Computed values

formula  space group  method  energy of formation [eV/atom]
rhombohedral cesium hexafluoroniobate  R$\bar{3}$, no. 148  DFT (r2SCAN)  -3.4
orthorhombic PdNbTe$_{5}$  Pmma, no. 51  r²SCAN+rVV10  -0.4
monoclinic Al$_{2}$Ge$_{2}$O$_{7}$  P2$_{1}$/c, no. 14  DFT (r2SCAN)  -2.4
cubic Al$_{2}$NiCo  Fm$\bar{3}$m, no. 225  DFT (r2SCAN)  -0.6
orthorhombic Nb$_{2}$Ta$_{3}$O$_{11}$F$_{2}$  Amm2, no. 38  r²SCAN+D4  -3.0
W3Ru2SiC  Fd-3m  DFT (r2SCAN)  -0.1
monoclinic KTeOF$_{3}$  Pm, no. 6  HSEsol  -2.1
CsTbMgTe3  Cmcm  r²SCAN+rVV10  -1.5
tetragonal Be$_{20}$PoS$_{19}$  I$\bar{4}$, no. 82  DFT (r2SCAN)  -1.1
tetragonal Al$_{3}$CuP$_{2}$Se$_{2}$  P$\bar{4}$m2, no. 115  DFT (r2SCAN)  -0.7
monoclinic Nb$_{2}$Ca$_{4}$O$_{9}$  P2$_{1}$/c, no. 14  DFT (r2SCAN)  -3.2
cubic InPt$_{4}$Ac  F$\bar{4}$3m, no. 216  DFT (r2SCAN)  -0.8
PbCu16Mg8Si7Se24S8  Cm  r²SCANh  -0.7
tetragonal Nb$_{2}$S  P4/nmm, no. 129  r²SCAN+D4  -0.8
Ta3Co16  P63/m  DFT (r2SCAN)  0.0
tetragonal Cd$_{2}$PdMg  I4/mmm, no. 139  DFT (r2SCAN)  -0.4
orthorhombic lithium gallate  Pna2$_{1}$, no. 33  DFT (r2SCAN)  -2.2
tetragonal Pt$_{4}$Hf  P4/m, no. 83  DFT (r2SCAN)  -0.9
rubidium calcium cadmium fluoride Rb2CaCdF6  #26  DFT (r2SCAN)  -3.2
monoclinic Hf$_{6}$Sc$_{16}$CsTe$_{36}$  P2/m, no. 10  r²SCAN+rVV10  -1.3
Y8Pd24B  Pm-3m  DFT (r2SCAN)  -0.9
AgCuGaAlS4  P2221  r²SCAN+rVV10  -0.8
tetragonal ZrAsP  P4/nmm, no. 129  DFT (r2SCAN)  -1.0
hexagonal TaKO$_{2}$  P6$_{3}$/mmc, no. 194  hybrid DFT (HSE06)  -2.1